Simulation summary

6H-silicon carbide in #186, relaxed from P63mc polymorph 2; DFT-PBEsol (remark: doubtful: it includes the strain energy of another functional's geometry); ΔE (vs. R3m phase) -0.80 meV atom⁻¹